LAK predicts that beta-MoB in Cmcm (r2SCAN structure, axes c < a < b) has an a-axis ρ₀λ figure of merit in the constant-mean-free-path approximation of 9.35 ×10⁻¹⁶ Ω m², a resistivity–mean free path product for transport along b, constant-λ approximation of 8.00 ×10⁻¹⁶ Ω m², a (ρ₀λ)_c, constant mean free path of 5.62 ×10⁻¹⁶ Ω m² and a ratio λ/⟨σ⟩ of mean free path to direction-averaged conductivity (constant λ) of 7.32 ×10⁻¹⁶ Ω m².
HSE gives LaCuSi in P63/mmc (r2SCAN structure) an a-axis ρ₀λ figure of merit in the constant-mean-free-path approximation of 33.7 ×10⁻¹⁶ Ω m², a (ρ₀λ)_c, constant mean free path of 87.0 ×10⁻¹⁶ Ω m² and a ratio λ/⟨σ⟩ of mean free path to direction-averaged conductivity (constant λ) of 42.3 ×10⁻¹⁶ Ω m².
HSE gives L10 PdZn in No. 123 (r²SCAN geometry) an a-axis ρ₀λ figure of merit in the constant-mean-free-path approximation of 15.0 ×10⁻¹⁶ Ω m², a (ρ₀λ)_c, constant mean free path of 7.26 ×10⁻¹⁶ Ω m² and a ratio λ/⟨σ⟩ of mean free path to direction-averaged conductivity (constant λ) of 11.1 ×10⁻¹⁶ Ω m².
LAK gives L21 AgAuZn$_{2}$ (remark: not checked against measurements) a ρλ at constant λ of 8.60 ×10⁻¹⁶ Ω m².
r2SCAN+SOC predicts that Cd$_{2}$Rb$_{5}$Tl$_{11}$ in No. 38 (DFT-r2SCAN optimised structure, a$_{0}$ < c$_{0}$ < b$_{0}$) has an a-axis ρ₀λ figure of merit in the constant-mean-free-path approximation of 47.7 ×10⁻¹⁶ Ω m², a resistivity–mean free path product for transport along b, constant-λ approximation of 387 ×10⁻¹⁶ Ω m², a (ρ₀λ)_c, constant mean free path of 416 ×10⁻¹⁶ Ω m² and a ratio λ/⟨σ⟩ of mean free path to direction-averaged conductivity (constant λ) of 116 ×10⁻¹⁶ Ω m².
GGA-PBEsol gives BaOs$_{4}$Sb$_{12}$ skutterudite (r²SCAN geometry) a ρλ at constant λ of 33.0 ×10⁻¹⁶ Ω m².
r²SCAN predicts that Ni$_{2}$SnZr$_{2}$ in No. 136 (r²SCAN geometry) has an a-axis ρ₀λ figure of merit in the constant-mean-free-path approximation of 30.7 ×10⁻¹⁶ Ω m², a (ρ₀λ)_c, constant mean free path of 17.9 ×10⁻¹⁶ Ω m² and a ratio λ/⟨σ⟩ of mean free path to direction-averaged conductivity (constant λ) of 24.8 ×10⁻¹⁶ Ω m².
r2SCAN+SOC predicts that B19 AuCd (r2SCAN cell and atomic positions, with c > a > b) has an a-axis ρ₀λ figure of merit in the constant-mean-free-path approximation of 9.02 ×10⁻¹⁶ Ω m², a resistivity–mean free path product for transport along b, constant-λ approximation of 9.49 ×10⁻¹⁶ Ω m², a (ρ₀λ)_c, constant mean free path of 9.86 ×10⁻¹⁶ Ω m² and a ratio λ/⟨σ⟩ of mean free path to direction-averaged conductivity (constant λ) of 9.45 ×10⁻¹⁶ Ω m².
r²SCAN predicts that WC-type NTa (remark: not checked against measurements) has an a-axis ρ₀λ figure of merit in the constant-mean-free-path approximation of 202 ×10⁻¹⁶ Ω m², a (ρ₀λ)_c, constant mean free path of 385 ×10⁻¹⁶ Ω m² and a direction-averaged ρ₀λ product (constant mean free path approximation) of 240 ×10⁻¹⁶ Ω m².
TASK gives InPd$_{3}$ in No. 221 (remark: not checked against measurements) a ρλ at constant λ of 10.3 ×10⁻¹⁶ Ω m².
LAK predicts that In$_{2}$Sr in No. 194 (r²SCAN geometry) has an a-axis ρ₀λ figure of merit in the constant-mean-free-path approximation of 103 ×10⁻¹⁶ Ω m², a (ρ₀λ)_c, constant mean free path of 238 ×10⁻¹⁶ Ω m² and a ratio λ/⟨σ⟩ of mean free path to direction-averaged conductivity (constant λ) of 127 ×10⁻¹⁶ Ω m².
LAK predicts that Au2Bi in Fd-3m (r2SCAN structure) has a ρλ at constant λ of 21.5 ×10⁻¹⁶ Ω m².
TASK predicts that CuAu-type InMg (remark: not checked against measurements) has an a-axis ρ₀λ figure of merit in the constant-mean-free-path approximation of 8.86 ×10⁻¹⁶ Ω m², a (ρ₀λ)_c, constant mean free path of 10.2 ×10⁻¹⁶ Ω m² and a direction-averaged ρ₀λ product (constant mean free path approximation) of 9.26 ×10⁻¹⁶ Ω m².
GGA-PBEsol gives B$_{2}$OsY in No. 62 (r2SCAN cell and atomic positions, with c > a > b) an a-axis ρ₀λ figure of merit in the constant-mean-free-path approximation of 25.3 ×10⁻¹⁶ Ω m², a resistivity–mean free path product for transport along b, constant-λ approximation of 31.3 ×10⁻¹⁶ Ω m², a (ρ₀λ)_c, constant mean free path of 36.5 ×10⁻¹⁶ Ω m² and a ratio λ/⟨σ⟩ of mean free path to direction-averaged conductivity (constant λ) of 30.4 ×10⁻¹⁶ Ω m².
GGA-PBEsol predicts that Tl$_{5}$Y$_{3}$ in No. 63 (r2SCAN cell and atomic positions, with c > a > b) has an a-axis ρ₀λ figure of merit in the constant-mean-free-path approximation of 22.1 ×10⁻¹⁶ Ω m², a resistivity–mean free path product for transport along b, constant-λ approximation of 25.4 ×10⁻¹⁶ Ω m², a (ρ₀λ)_c, constant mean free path of 23.3 ×10⁻¹⁶ Ω m² and a ratio λ/⟨σ⟩ of mean free path to direction-averaged conductivity (constant λ) of 23.5 ×10⁻¹⁶ Ω m².
GGA-PBEsol gives LaPdTl in No. 189 (r²SCAN geometry) an a-axis ρ₀λ figure of merit in the constant-mean-free-path approximation of 25.3 ×10⁻¹⁶ Ω m², a (ρ₀λ)_c, constant mean free path of 12.9 ×10⁻¹⁶ Ω m² and a ratio λ/⟨σ⟩ of mean free path to direction-averaged conductivity (constant λ) of 19.1 ×10⁻¹⁶ Ω m².
RPBE predicts that Pt5AgSi in P4/mmm (remark: not checked against measurements) has an a-axis ρ₀λ figure of merit in the constant-mean-free-path approximation of 8.60 ×10⁻¹⁶ Ω m², a (ρ₀λ)_c, constant mean free path of 8.60 ×10⁻¹⁶ Ω m² and a direction-averaged ρ₀λ product (constant mean free path approximation) of 8.60 ×10⁻¹⁶ Ω m².
HSE gives Sr2Pt2In in C2/c (r2SCAN structure, axes b < c < a) a ratio λ/⟨σ⟩ of mean free path to direction-averaged conductivity (constant λ) of 40.7 ×10⁻¹⁶ Ω m².
r2SCAN+SOC predicts that Cu3Ti-type Cu$_{3}$Sn (DFT-r2SCAN optimised structure, a$_{0}$ < c$_{0}$ < b$_{0}$) has an a-axis ρ₀λ figure of merit in the constant-mean-free-path approximation of 9.51 ×10⁻¹⁶ Ω m², a resistivity–mean free path product for transport along b, constant-λ approximation of 9.56 ×10⁻¹⁶ Ω m², a (ρ₀λ)_c, constant mean free path of 10.4 ×10⁻¹⁶ Ω m² and a ratio λ/⟨σ⟩ of mean free path to direction-averaged conductivity (constant λ) of 9.79 ×10⁻¹⁶ Ω m².
LAK gives NiPZr$_{2}$ in No. 11 (r2SCAN cell and atomic positions, with c > a > b) a ratio λ/⟨σ⟩ of mean free path to direction-averaged conductivity (constant λ) of 19.1 ×10⁻¹⁶ Ω m².
GGA-PBEsol predicts that As$_{3}$Ba in No. 12 (structure relaxed with r2SCAN, axes chosen so that a > b > c) (remark: without dispersion, so weakly bound layers or chains may lie too far apart; it has a gap, or nearly one, in some functional, so may be no metal) has a ratio λ/⟨σ⟩ of mean free path to direction-averaged conductivity (constant λ) of 136 ×10⁻¹⁶ Ω m².
GGA-PBEsol predicts that Ta3Ni2Si in Fd-3m (r2SCAN structure) has a ρλ at constant λ of 26.4 ×10⁻¹⁶ Ω m².
TASK gives FeB-type SiTi (remark: not checked against measurements) an a-axis ρ₀λ figure of merit in the constant-mean-free-path approximation of 32.5 ×10⁻¹⁶ Ω m², a resistivity–mean free path product for transport along b, constant-λ approximation of 30.2 ×10⁻¹⁶ Ω m², a (ρ₀λ)_c, constant mean free path of 32.9 ×10⁻¹⁶ Ω m² and a direction-averaged ρ₀λ product (constant mean free path approximation) of 31.8 ×10⁻¹⁶ Ω m².
LAK gives heazlewoodite-type Ni$_{3}$Se$_{2}$ (r²SCAN geometry) an a-axis ρ₀λ figure of merit in the constant-mean-free-path approximation of 17.1 ×10⁻¹⁶ Ω m², a (ρ₀λ)_c, constant mean free path of 18.1 ×10⁻¹⁶ Ω m² and a ratio λ/⟨σ⟩ of mean free path to direction-averaged conductivity (constant λ) of 17.5 ×10⁻¹⁶ Ω m².